Calculated properties

Task: estimate the DFT-r2SCAN result for a-SiO2/largely crystalline HfO2 with a layer of (Ba,W)O_x, Ba:W = 50:50 (remark: a learned potential made the glass).
Answer: V_t shift -0.804 V, added thickness 3.689 Å and relative energy per cation (crystalline oxide = 0) -1.154 eV

Task: estimate the r2SCAN+rVV10 with HSE06 band edges result for trigonal Si3N4(10-10) on top of CaBr2(010).
Answer: VBO (Si3N4 relative to CaBr2) 1.32 eV and CBO (Si3N4 relative to CaBr2) 1.58 eV

Task: estimate the r2SCAN+rVV10 result for the Pd(001)/baddeleyite-type HfO2(−111) interface.
Answer: vertical distance across the interface 1.62 Å

Q: What does r2SCAN+rVV10 give for a film of trigonal Si3N4(10-10) on Al(110), which rearranged (remark: an idealized interface; this method failed its lab check)?
A: The ion-clamped inverse interfacial capacitance C_i⁻¹ is 0.0 m²/F and the additional equivalent oxide thickness (EOT) with clamped ions is 0.0 Å.

Q: What does DFT-r2SCAN give for WB2 on GaN(000-1)?
A: The specific interface energy γ_i is 1.26 J/m^2.

Q: What does r2SCAN+rVV10 give for a film of CaTiO3(100) on Lu2O3(110)?
A: The work per unit area to separate the interface into two free surfaces is 1.44 J/m^2, the shortest interatomic distance across the interface is 2.20 Å and the dipole potential step across the interface is 0.12 eV.

Task: estimate the r2SCAN+rVV10 with HSE06 band edges result for a bilayer with MoxW1−xS2 (x = 0.25) on top of PtS2 (remark: this method failed a lab check: barrier for holes).
Answer: VBO (PtS2 relative to Mo0.25W0.75S2) -0.929 eV

Q: What does DFT-r2SCAN give for crystalline CrRu/a-Al2O3, interfacial oxygen 7 nm⁻² (remark: a learned potential made the glass)?
A: The vacuum work function of the separated metal slab is 5.662 eV and the work of separation with slabs frozen at the interface geometry is 2.079 J/m^2.

Q: What does r2SCAN+rVV10 give for the Ir(001)/NaTaO3(001) interface (remark: this method failed a lab check: a work of adhesion's change between two substrates)?
A: The reversible work per unit area to separate the interface into two free surfaces is 1.61 J/m^2, the work of adhesion W_ad (at most 2γ_metal) is 1.61 J/m^2 and the contact angle θ is 123 degrees.

Q: What does r2SCAN+rVV10 give for a film of PbS(110) on K3AuO(110)?
A: The work per unit area to separate the interface into two free surfaces is 0.75 J/m^2, the shortest interatomic distance across the interface is 2.14 Å and the dipole potential step across the interface is 2.38 eV.

Q: What does DFT-r2SCAN give for a Nb2AlC/SiGe(100) stack?
A: The specific interface energy γ_i is 0.66 J/m^2.

Q: What does r2SCAN with HSE06 band edges give for a Ni3B/Ga2AsP(001) stack (remark: this method failed its lab check)?
A: The n-type barrier height is 1.05 eV and the p-type barrier height is 0.75 eV.

Task: estimate the r2SCAN+rVV10 with HSE06 band edges result for the CuZn(110)/β-silicon nitride-type Si3N4(10−10) interface.
Answer: n-type barrier height 3.59 eV

Q: What does r2SCAN+rVV10 give for a film of CuAl2(110) on GaSb(110) (remark: this method failed a lab check: work of separation)?
A: The work per unit area to separate the interface into two free surfaces is 1.03 J/m^2.

Q: What does r2SCAN+rVV10 with dielectric-dependent hybrid r2SCAN band edges give for F-43m CuCl(100) on I-42d ZnSiAs2(100), fit 3 (remark: this method missed its lab check)?
A: The VBO (CuCl relative to ZnSiAs2) is -1.03 eV and the CBO (CuCl relative to ZnSiAs2) is 0.24 eV.

Q: What does r2SCAN with hybrid band edges give for GaN covered by a-Dy0.6Zr0.4O1.7 (remark: a learned potential made the glass; this method failed a lab check: barrier for electrons; 4f levels left out)?
A: The conduction band offset (barrier for electrons) is 1.304 eV.